DFT results

[r²SCAN+rVV10] C2H10BN (space group P2_1/c) (remark: doubtful): hole mass (harmonic mean over directions) = 2.731 m_e
[DFT (PBEsol)] Mn2CuGe (space group P4/mmm), spins up-up-down-down: mean distance to the nearest neighbour = 2.571 Å
[revTPSS] Cr2B (space group I4/mcm), +2% uniaxial strain along [001]: density of states within about 0.2 eV of the Fermi level = 0.813 states/eV per atom, energy relative to the unstrained cell = 4.553 meV/atom, uniaxial stress, positive in tension = 8.033 GPa
[WC] SrCuGa (space group P6_3/mmc): density of states within about 0.2 eV of the Fermi level = 0.783 states/eV per atom
[DFT (PBEsol)] Be3Zn3Se5Te (space group P3m1): elastic Debye temperature = 313.7 K
[HSE06 hybrid DFT] ZnGa2SnO6 (space group R3): lattice constant a = 5.137 Å, lattice constant c = 13.76 Å, density = 6.647 g/cm³, mean distance to the nearest neighbour = 1.952 Å, shortest distance from Zn to its first shell of neighbours = 2.027 Å, longest distance from Zn to its first shell of neighbours = 2.257 Å
[DFT (PBEsol)] RuTi2O6 (space group P312), on the lattice of TaTi2O6: density of states within about 0.2 eV of the Fermi level = 0.398 states/eV per atom, spin polarisation near the Fermi level = -66.31 %, largest spin moment on one atom = 1.243 μB
[vdW-DF-C09] BaIrGeO6 (space group P312), +1% biaxial strain in the (0001) plane: magnetic moment = 0.17 μB per atom